r²SCAN-D4/SMD//B3LYP-D4 run on neutral aqueous hydrolysis of SiF₃–OSiH₃ (a cluster mimicking SiO₂) at the Si–O bond, +4 explicit H2O, pure H2O, associative (remark: this method missed its lab check) finished: activation free energy at 25 °C (largest rise from the reactants or any earlier minimum) = 30.5 kJ/mol, log10(k_Eyring/s⁻¹) per bond at 25 °C in pure water = 7.5
r²SCAN-D4/SMD//B3LYP-D4 run on H₃O⁺-assisted cleavage of the Ge–O bond by HF in water for the Ge(OGeH₃)₂(OH)-OGeH₃ cluster model of GeO₂, with 3 extra waters treated explicitly, 1 mol L⁻¹ preassembled etchant, via an associative path other than the lowest path identified (remark: this method missed its lab check) finished: activation free energy at 25 °C (largest rise from the reactants or any earlier minimum) = 35.0 kJ/mol
r²SCAN-D4/SMD//B3LYP-D4 run on neutral aqueous hydrolysis of In(OH)₂(H₂O)–AsH₂ (a cluster mimicking InAs) at the In–As bond, microsolvated by 4 additional waters, hydrolysis in pure water (remark: this method missed its lab check; the metal has fewer neighbors than in many solids, so may react far more easily than its film; the metal may hold too few waters; ωB97M-V's barriers on metals are below measured ones) finished: activation free energy at 25 °C (largest rise from the reactants or any earlier minimum) = 90.6 kJ/mol, log10(k_Eyring/s⁻¹) per bond at 25 °C in pure water = -3.1
PBE0-D3(BJ)/SMD//B3LYP-D4 run on aqueous Al-O scission with F⁻ as the etching species (AlCl₂(H₂O)-OAl(OH)₂(H₂O) cluster for Al₂O₃), explicit solvation by 3 further H2O, 1 mol dm⁻³ etchant, mechanism in which the metal first coordinates the new ligand (remark: this method missed its lab check; the metal has fewer neighbors than in many solids, so may react far more easily than its film; the metal may hold too few waters; ωB97M-V's barriers on metals are below measured ones; forms with a further bridge, which can be much lower, were left out) finished: activation free energy at 25 °C (largest rise from the reactants or any earlier minimum) = 39.2 kJ/mol, per-bond log10 TST rate (rate in s⁻¹) for 1 M etchant at T = 25 °C = 5.9